{"formula": "H-terminated Si(111) (one H per surface Si atom)", "case": "ordered monolayer of the alkene C4H8 (Si-H* + R-CH=CH2 → Si-CH2CH2R*, R = ethyl), 3.91 molecules per nm², 2 per cell", "xc": "optB88-vdW on rev-vdW-DF2 geometries", "remark": "not checked against measurements", "reaction energy per molecule (from the uncoated surface and the gas, negative if favourable) [eV]": -1.61}
{"formula": "bare Au(111)", "case": "ordered monolayer of the phosphonic acid C12H27O3P (R-PO(OH)2 → RPO3* + H2, R = dodecyl), 3.92 molecules per nm², 2 per cell", "xc": "rev-vdW-DF2", "remark": "not checked against measurements; without the herringbone reconstruction", "reaction energy per molecule (from the uncoated surface and the gas, negative if favourable) [eV]": 0.30, "reaction energy per area (from the uncoated surface and the gas, negative if favourable) [eV/nm²]": 1.2, "work function of the uncoated surface [eV]": 5.49}
{"formula": "adsorbate-free Cu(111) surface", "case": "ordered monolayer of the phosphonic acid C12H24F3O3P (R-PO(OH)2 → RPO3H* + ½ H2, R = 12,12,12-trifluorododecyl), 3.64 molecules per nm², 1 per cell", "xc": "r²SCAN+rVV10 on rev-vdW-DF2 geometries", "remark": "not checked against measurements", "reaction energy per molecule (from the uncoated surface and the gas, negative if favourable) [eV]": -2.64, "work function of the uncoated surface [eV]": 4.95}
{"formula": "adsorbate-free Ru(0001) surface", "case": "ordered monolayer of the phosphonic acid C10H6F17O3P (R-PO(OH)2 → RPO3* + H2, R = 1H,1H,2H,2H-perfluorodecyl), 2.65 molecules per nm², 1 per cell", "xc": "r²SCAN+rVV10 on rev-vdW-DF2 geometries", "remark": "not checked against measurements", "reaction energy per molecule (from the uncoated surface and the gas, negative if favourable) [eV]": -2.85, "work function of the uncoated surface [eV]": 5.18}
{"formula": "adsorbate-free W(110) surface", "case": "ordered monolayer of the phosphonic acid C4H11O3P (R-PO(OH)2 → RPO3H* + ½ H2, R = butyl), 3.54 molecules per nm², 1 per cell", "xc": "r²SCAN+rVV10 on rev-vdW-DF2 geometries", "remark": "not checked against measurements", "reaction energy per molecule (from the uncoated surface and the gas, negative if favourable) [eV]": -3.15, "work function of the uncoated surface [eV]": 5.02}
{"formula": "bare Ta(110)", "case": "ordered monolayer of the carboxylic acid C13H26O2 (R-COOH → RCOO* + ½ H2, R = dodecyl), 5.21 molecules per nm², 2 per cell", "xc": "BEEF-vdW on rev-vdW-DF2 geometries", "remark": "not checked against measurements; a carboxylate has bent over, and binds through its carbon too", "reaction energy per molecule (from the uncoated surface and the gas, negative if favourable) [eV]": -2.85}
{"formula": "low-cristobalite SiO₂(101) with single (non-geminal) silanols at an areal density of 4.9 nm⁻²", "case": "ordered monolayer of the aminosilane C10H12F5NSi (O-H* + R-SiMe2(NMe2) → O-SiMe2R* + HNMe2, R = pentafluorophenyl), 2.45 molecules per nm², 2 per cell", "xc": "r²SCAN+rVV10 on rev-vdW-DF2 geometries", "remark": "not checked against measurements", "reaction energy per molecule (from the uncoated surface and the gas, negative if favourable) [eV]": -1.12}
{"formula": "adsorbate-free Mo(110) surface", "case": "ordered monolayer of the carboxylic acid C7H6O2 (R-COOH → RCOO* + ½ H2, R = phenyl), 4.09 molecules per nm², 2 per cell", "xc": "BEEF-vdW on rev-vdW-DF2 geometries", "remark": "not checked against measurements; a carboxylate has bent over, and binds through its carbon too", "reaction energy per molecule (from the uncoated surface and the gas, negative if favourable) [eV]": -1.92}